At the PBEsol level, GaAlBN3 (space group Cc) shows a computed widest gap near the Fermi level of 3.824 eV and a computed gap between filled and empty levels of 3.824 eV.
According to PET-OMat-S (machine-learned potential), Sc2Co2Zn (space group Immm) has a bulk modulus of 111 GPa.